According to r²SCAN, the (-111) surface of SmWO3N (P-1) has a surface energy γ of 0.98 J m-2.
According to r2SCAN+rVV10, the (210) surface of HgIn2Te4 (P-42c) has a surface energy γ of 0.46 J m-2.
According to r2SCAN+rVV10, the (101) surface of InSbTe (Pnma) has a surface energy γ of 0.53 J m-2.
According to GGA-PBEsol, the (110) surface of Sc2HfAu6 (I4/mmm) has a surface energy γ of 1.34 J m-2.
At the r2SCAN+rVV10 level, the (100) surface of BaAg2SiTe4 (I-42m) shows a surface energy γ of 0.36 J m-2.
At the r²SCAN level, the (103) surface of Ir3Ga4Al (P-4n2) shows a surface energy γ of 1.60 J m-2.
According to r²SCAN, the (311) surface of TiTaRe2 (Fm-3m) has a surface energy γ of 3.58 J m-2.
At the r²SCAN level, the (100) surface of Os7Ga12Al12 (Pm-3) (remark: may be polar) shows a surface energy γ of 1.46 J m-2.
According to r2SCAN+rVV10, the (11-22) surface of Pb4Bi3 (P63/m) (remark: perhaps lowered by a distortion) has a surface energy γ of 0.47 J m-2.
At the r2SCAN+rVV10 level, the (30-31) surface of TaAu2 (P6/mmm) shows a surface energy γ of 2.28 J m-2.
At the r2SCAN+rVV10 level, the (201) surface of Cs2CdGeSe4 (Pca21) (remark: perhaps lowered by a distortion) shows a surface energy γ of 0.39 J m-2.
According to r²SCAN, the (001) surface of NaCa2Lu2AsS4 (C2/m) has a surface energy γ of 0.67 J m-2.